compound, symmetry, case, functional, result, experiment
tetragonal Au3Nb, P4/mmm, -, HSE06, density of states within about 0.4 eV of the Fermi level 0.451 states/eV per atom, -
monoclinic La2C2N4O, C2/c, "phosphorus-for-oxygen substitution, 1/6 substitution", HSE06, substitution energy 7.10 eV, -
tetragonal AgLaF4, P4/mmm, "(101) slab, d_slab = 6.6 Å", vdW-DF-cx, theoretical smallest direct gap 3.059 eV, -
triclinic Cu2NiLa, P-1, "(001) slab, d_slab = 18.0 Å", HSE06, theoretical band gap 0.00 eV, -
cubic InAuNiRh, F-43m, "gallium-for-gold substitution, 1/8 substitution", HSE06, substitution energy -1.83 eV, -
tetragonal Ga2Te5, I4/m, "platinum-for-gallium substitution, 1/8 substitution", PBEsol, substitution energy 1.62 eV, -
trigonal Sn2Ni2ScLa, P-3m1, "(10-10) slab, d_slab = 11.5 Å", r2SCAN, density of states within about 0.2 eV of the Fermi level 0.755 states/eV per atom, -
Mg2Ga2AlVS6Se2, Cm, -, MACE-MPA-0 (machine-learned potential), transverse speed of sound in a polycrystal 2.442 km/s; elastic Debye temperature 282.6 K, -
Cu3O, P-31m, -, BEEF-vdW, formation energy -0.22 eV per atom, -
Ag2TcBr6, R-3, -, rVV10, lowest optical phonon at the zone centre (negative if imaginary) 27.59 cm⁻¹, -
tetragonal RhIrLa2B2N2, P-4m2, "(001) slab, d_slab = 22.5 Å", r2SCAN+SOC, density of states within about 0.2 eV of the Fermi level 0.211 states/eV per atom, -
orthorhombic Al3NiFe4, Cmmm, -, EAM (force field), volume 13.0 Å³ per atom, -
tetragonal Pb2AcNaS4, I4/mmm, "(100) slab, d_slab = 11.8 Å", r2SCAN, ionization potential 4.54 eV, -
WPd12In3, P4/mmm, "neutral In-on-Pd antisite (site 1 of 5), 32-atom cell", HSE06, density of states within about 0.4 eV of the Fermi level 0.314 states/eV per atom, -
tetragonal ZrMgN2, I41/amd, "(110) slab, d_slab = 11.0 Å", HSE06, ionization potential 4.40 eV, -
ferroelectric LiTaO3, R3c, -, LDA, elastic constant C44 104.4 GPa; Poisson's ratio (Hill average) 0.219; longitudinal speed of sound in a polycrystal 5.908 km/s; transverse speed of sound in a polycrystal 3.544 km/s; elastic Debye temperature 538.5 K, "C44 94 GPa (single crystal, 298 K), Poisson's ratio 0.207 (trigonal, 298 K, Hill average of single-crystal elastic constants), longitudinal speed of sound 6.19 km/s (acoustic velocity for backward Brillouin scattering), transverse speed of sound 3.6 km/s, Debye temperature 452 K (diffraction, tantalum-rich crystal, X-ray Debye-Waller factor)"